1. Mn1 O6 Sn1 Sr2 [I4/m]: PET-OMat-S (machine-learned potential) (remark: without LO-TO splitting) maximum zone-center phonon frequency (no LO-TO splitting) 700 1/cm
2. Cu1 Pd2 Zr1 [I4/mmm], on the lattice of ZrPd2Au: r²SCAN ρph(300 K) in the ab plane 14.13 micro-ohm cm, c-axis resistivity due to electron-phonon scattering at room temperature 16.02 micro-ohm cm, e-ph coupling constant 0.231, electron MFP at room temperature 10.64 nm
3. Ta3Ga4 [Immm]: GAM calculated electronic band gap 0.00 eV
4. Cu1 Sn1 [P2_1/m]: r²SCAN (remark: without LO-TO splitting) maximum zone-center phonon frequency (no LO-TO splitting) 195 1/cm
5. Bi1 In2 Ni3 [P-6m2]: r²SCAN volume 17.8 Å³ per atom
6. Cu3In [Pm-3m]: PET-OMAD-S (machine-learned potential) volume 13.6 Å³ per atom
7. Ag1 N1 Sr6 [C2/m]: r²SCAN volume 40.2 Å³ per atom
8. C1 Mo1 W1 [P-3m1]: PET-MAD-S 1.6 (machine-learned potential) elastic constant C44 108.0 GPa, ν_VRH 0.315, polycrystalline longitudinal elastic wave velocity vl 5.861 km/s, polycrystalline transverse sound velocity 3.045 km/s, θD from elastic constants 437.4 K
9. C1 Ge2 Si1 Sn4 [Amm2], +0.8% uniaxial strain along [100]: r²SCAN length of lattice vector a 4.158 Å, unit-cell parameter b 8.251 Å, lattice parameter c 11.75 Å, crystal density 5.438 g/cc, mean nearest-neighbour (NN) spacing 2.338 Å, shortest Ge–neighbor distance in the first coordination shell 2.071 Å
10. Nb3 Zr1 [Fm-3m]: r²SCAN crystal density 8.061 g/cc, mean nearest-neighbour (NN) spacing 2.914 Å, length of lattice vector a 6.730 Å, average Zr-site bond length (8 nearest neighbors) 2.914 Å
11. Cd2 Ra1 Sb2 [P-3m1], at 2 GPa: HISS+SOC volume 32.2 Å³ per atom
12. Mn1 O3 Sr2 [Immm]: r²SCAN magnetic moment 0.59 μ_B/atom
13. AlB2N3 [P3m1]: r²SCAN (remark: doubtful: a label or description may not fit the structure that was computed) distance from N to its farthest first-shell neighbor 1.677 Å
14. Mn2AlPb [I4mm], on the lattice of Mn2AlGe: r²SCAN+rVV10 electronic density of states near the Fermi level (within about 0.2 eV) 0.543 states/eV per atom, average Fermi velocity 2.211 10⁵ m/s
15. LaZrPd2Sb2 [P-3m1]: GGA-PBEsol (remark: without LO-TO splitting) maximum zone-center phonon frequency (no LO-TO splitting) 183 1/cm
16. Te2As2S [R-3m]: PET-OMat-S+D3(BJ) (machine-learned potential) Voigt–Reuss–Hill shear modulus 24.61 GPa, Hill-averaged Young's modulus 62.78 GPa, elastic constant C11 115.6 GPa, elastic constant C12 28.46 GPa, elastic constant C13 22.35 GPa, elastic constant C33 61.86 GPa